First-principles data

| Compound | Space group | System | Method | Remark | Result |
|---|---|---|---|---|---|
| LiCu2Ge (lithium copper germanide) | Fm-3m, No. 225 | - | HSE06 | not checked against measurements | resistivity–mean free path product, constant-λ approximation 9.42 ×10⁻¹⁶ Ω m² |
| L12 Pd3Sc | - | r2SCAN structure | r²SCAN + SOC | - | resistivity–mean free path product, constant-λ approximation 12.1 ×10⁻¹⁶ Ω m² |
| alpha-YAl3 | - | r2SCAN structure | LAK | - | ρ₀λ product along a (constant mean free path approximation) 25.6 ×10⁻¹⁶ Ω m²; ρ₀λ product along c (constant mean free path approximation) 11.0 ×10⁻¹⁶ Ω m²; ρλ product (constant mean free path, from the direction-averaged conductivity) 17.8 ×10⁻¹⁶ Ω m² |
| dhcp La | P6_3/mmc, No. 194 | r2SCAN structure | r²SCAN + SOC | the structure isn't fully relaxed; the lattice has imaginary phonons at 295 K in one or more functionals | ρ₀λ product along a (constant mean free path approximation) 13.6 ×10⁻¹⁶ Ω m²; ρ₀λ product along c (constant mean free path approximation) 11.8 ×10⁻¹⁶ Ω m²; ρλ product (constant mean free path, from the direction-averaged conductivity) 12.9 ×10⁻¹⁶ Ω m² |
| orthorhombic Ni3Sb | - | with the a axis shorter than b | RPBE | not checked against measurements | ρ₀λ product along a (constant mean free path approximation) 7.15 ×10⁻¹⁶ Ω m²; (ρ₀λ)_b, constant mean free path 12.5 ×10⁻¹⁶ Ω m²; ρ₀λ product along c (constant mean free path approximation) 9.39 ×10⁻¹⁶ Ω m²; direction-averaged ρ₀λ product (constant mean free path approximation) 9.19 ×10⁻¹⁶ Ω m² |
| Pt5CdP (platinum cadmium phosphide) | P4/mmm, No. 123 | r2SCAN structure | r2SCAN | - | ρ₀λ product along a (constant mean free path approximation) 15.7 ×10⁻¹⁶ Ω m²; ρ₀λ product along c (constant mean free path approximation) 15.3 ×10⁻¹⁶ Ω m²; ρλ product (constant mean free path, from the direction-averaged conductivity) 15.5 ×10⁻¹⁶ Ω m² |
| AlB2-type Ga2Ca | - | r2SCAN structure | HSE06 | the lattice has imaginary phonons at 295 K in one or more functionals | ρ₀λ product along a (constant mean free path approximation) 17.5 ×10⁻¹⁶ Ω m²; ρ₀λ product along c (constant mean free path approximation) 14.6 ×10⁻¹⁶ Ω m²; ρλ product (constant mean free path, from the direction-averaged conductivity) 16.4 ×10⁻¹⁶ Ω m² |
| pyrite-type RhSe2 | - | r2SCAN structure | r²SCAN + SOC | - | resistivity–mean free path product, constant-λ approximation 12.3 ×10⁻¹⁶ Ω m² |
| Sr5Al9 intermetallic | R-3m, No. 166 | r2SCAN structure | r²SCAN + SOC | - | ρ₀λ product along a (constant mean free path approximation) 18.9 ×10⁻¹⁶ Ω m²; ρ₀λ product along c (constant mean free path approximation) 88.5 ×10⁻¹⁶ Ω m²; ρλ product (constant mean free path, from the direction-averaged conductivity) 25.6 ×10⁻¹⁶ Ω m² |
| Al2Ti | Cmmm | r2SCAN structure, axes a < c < b | LAK | - | ρ₀λ product along a (constant mean free path approximation) 14.7 ×10⁻¹⁶ Ω m²; (ρ₀λ)_b, constant mean free path 19.8 ×10⁻¹⁶ Ω m²; ρ₀λ product along c (constant mean free path approximation) 24.3 ×10⁻¹⁶ Ω m²; ρλ product (constant mean free path, from the direction-averaged conductivity) 18.8 ×10⁻¹⁶ Ω m² |
| θ-TaN | P-6m2 | r2SCAN structure | r2SCAN | its Fermi surface is small, so slight doping could change this greatly | ρ₀λ product along a (constant mean free path approximation) 202 ×10⁻¹⁶ Ω m²; ρ₀λ product along c (constant mean free path approximation) 385 ×10⁻¹⁶ Ω m²; ρλ product (constant mean free path, from the direction-averaged conductivity) 240 ×10⁻¹⁶ Ω m² |
| BaRu3Sn6 intermetallic | Cmcm, No. 63 | r2SCAN structure, axes c < a < b | LAK | - | ρ₀λ product along a (constant mean free path approximation) 37.4 ×10⁻¹⁶ Ω m²; (ρ₀λ)_b, constant mean free path 314 ×10⁻¹⁶ Ω m²; ρ₀λ product along c (constant mean free path approximation) 19.4 ×10⁻¹⁶ Ω m²; ρλ product (constant mean free path, from the direction-averaged conductivity) 36.8 ×10⁻¹⁶ Ω m² |
| B2 MgAu | Pm-3m | r2SCAN structure | HSE06 | - | resistivity–mean free path product, constant-λ approximation 8.83 ×10⁻¹⁶ Ω m² |
| Rh3Ga5 intermetallic | P-1, No. 2 | r2SCAN structure, axes a < b < c | PBEsol | - | ρλ product (constant mean free path, from the direction-averaged conductivity) 42.5 ×10⁻¹⁶ Ω m² |
| β1-NiZn | P4/mmm | - | r2SCAN | not checked against measurements | ρ₀λ product along a (constant mean free path approximation) 13.6 ×10⁻¹⁶ Ω m²; ρ₀λ product along c (constant mean free path approximation) 6.29 ×10⁻¹⁶ Ω m²; direction-averaged ρ₀λ product (constant mean free path approximation) 9.80 ×10⁻¹⁶ Ω m² |
| BiPtSe (bismuth platinum selenide) | P2_13, No. 198 | r2SCAN structure | r2SCAN | - | resistivity–mean free path product, constant-λ approximation 21.3 ×10⁻¹⁶ Ω m² |
| Ba | Cmcm | r2SCAN structure, axes a < c < b | HSE06 | the structure isn't fully relaxed; the lattice has imaginary phonons at 295 K in one or more functionals | ρ₀λ product along a (constant mean free path approximation) 37.2 ×10⁻¹⁶ Ω m²; (ρ₀λ)_b, constant mean free path 40.9 ×10⁻¹⁶ Ω m²; ρ₀λ product along c (constant mean free path approximation) 32.9 ×10⁻¹⁶ Ω m²; ρλ product (constant mean free path, from the direction-averaged conductivity) 36.7 ×10⁻¹⁶ Ω m² |
| CaGa | Cmcm | r2SCAN structure, axes a < c < b | HSE06 | the lattice has imaginary phonons at 295 K in one or more functionals | ρ₀λ product along a (constant mean free path approximation) 9.57 ×10⁻¹⁶ Ω m²; (ρ₀λ)_b, constant mean free path 34.1 ×10⁻¹⁶ Ω m²; ρ₀λ product along c (constant mean free path approximation) 32.9 ×10⁻¹⁶ Ω m²; ρλ product (constant mean free path, from the direction-averaged conductivity) 18.3 ×10⁻¹⁶ Ω m² |
| TiPt8 intermetallic | I4/mmm, No. 139 | - | r²SCAN + SOC | not checked against measurements | ρ₀λ product along a (constant mean free path approximation) 9.45 ×10⁻¹⁶ Ω m²; ρ₀λ product along c (constant mean free path approximation) 7.99 ×10⁻¹⁶ Ω m²; direction-averaged ρ₀λ product (constant mean free path approximation) 8.91 ×10⁻¹⁶ Ω m² |
| LuOs3B2 (lutetium osmium boride) | P6/mmm, No. 191 | r2SCAN structure | r2SCAN | - | ρ₀λ product along a (constant mean free path approximation) 14.3 ×10⁻¹⁶ Ω m²; ρ₀λ product along c (constant mean free path approximation) 9.59 ×10⁻¹⁶ Ω m²; ρλ product (constant mean free path, from the direction-averaged conductivity) 12.3 ×10⁻¹⁶ Ω m² |
| post-perovskite IrNaO3 | - | r2SCAN structure, axes a < c < b | HSE06 | - | ρ₀λ product along a (constant mean free path approximation) 8.26 ×10⁻¹⁶ Ω m²; (ρ₀λ)_b, constant mean free path 1860 ×10⁻¹⁶ Ω m²; ρ₀λ product along c (constant mean free path approximation) 17.2 ×10⁻¹⁶ Ω m²; ρλ product (constant mean free path, from the direction-averaged conductivity) 16.7 ×10⁻¹⁶ Ω m² |
| Ni3Te2 (nickel telluride) | P2_1/m, No. 11 | r2SCAN structure, axes b < a < c | r²SCAN + SOC | - | ρλ product (constant mean free path, from the direction-averaged conductivity) 16.5 ×10⁻¹⁶ Ω m² |
| ScCd3 intermetallic | P6_3/mmc, No. 194 | r2SCAN structure | r²SCAN + SOC | - | ρ₀λ product along a (constant mean free path approximation) 15.2 ×10⁻¹⁶ Ω m²; ρ₀λ product along c (constant mean free path approximation) 13.2 ×10⁻¹⁶ Ω m²; ρλ product (constant mean free path, from the direction-averaged conductivity) 14.5 ×10⁻¹⁶ Ω m² |
| Al3Ni intermetallic | Pnma, No. 62 | - | RPBE | not checked against measurements | ρ₀λ product along a (constant mean free path approximation) 18.6 ×10⁻¹⁶ Ω m²; (ρ₀λ)_b, constant mean free path 12.2 ×10⁻¹⁶ Ω m²; ρ₀λ product along c (constant mean free path approximation) 15.9 ×10⁻¹⁶ Ω m²; direction-averaged ρ₀λ product (constant mean free path approximation) 15.1 ×10⁻¹⁶ Ω m² |